Compound	Symmetry	Case	Functional	Remark	Result
ZrO2	P42/nmc	cleavage on the (100) plane, tetragonal structure, cut between atomic planes 1.80 Å apart, with Zr and O outermost on both sides	DFT (r2SCAN)	on a k-mesh that may miss the band edges	theoretical band gap at a rigid opening of 1.05 Å 3.48 eV; theoretical band gap at a rigid opening of 1.4 Å 3.30 eV; theoretical band gap at a rigid opening of 1.9 Å 2.80 eV; theoretical band gap at a rigid opening of 2.6 Å 2.32 eV; theoretical band gap at a rigid opening of 3.6 Å 2.13 eV
GaSb	F4̄3m	shear plane (111), shear direction [112̄], constant isotropic confining pressure 4 GPa, all other stresses relaxed, stress and strain zeroed after pressurization	DFT (r2SCAN)	on a coarse k-mesh that may miss the band edges	band gap at the r2SCAN maximum stress 0.00 eV
SiC	F4̄3m	cleavage fracture on (100) planes, complementary Si- and C-terminated surfaces, initial interplanar distance 1.09 Å at the cleavage plane	DFT (r2SCAN)	on a k-mesh that may miss the band edges	theoretical band gap at a rigid opening of 1.05 Å 0.00 eV; theoretical band gap at a rigid opening of 1.4 Å 0.00 eV; theoretical band gap at a rigid opening of 1.9 Å 0.00 eV; theoretical band gap at a rigid opening of 2.6 Å 0.00 eV; theoretical band gap at a rigid opening of 3.6 Å 0.00 eV
CdTe	F4̄3m	uniaxial strain ⊥ (111), zero transverse strain	HSE06 on r²SCAN geometries	on a coarse k-mesh that may miss the band edges	band gap at the r2SCAN maximum stress 0.97 eV
InAs	F-43m	in biaxial tension in (111), equal strains in the plane, free along its normal	DFT (r2SCAN)	on a coarse k-mesh that may miss the band edges	band gap at the r2SCAN maximum stress 0.00 eV
Si₂N₂O	Cmc2₁	cleavage fracture on (010) planes, sinoite structure (c < b < a), 1.37 Å interplanar spacing at the cut, N/N terminations	DFT (r2SCAN)	on a k-mesh that may miss the band edges	theoretical electronic band gap (cleaved without relaxation, surfaces far apart) 1.41 eV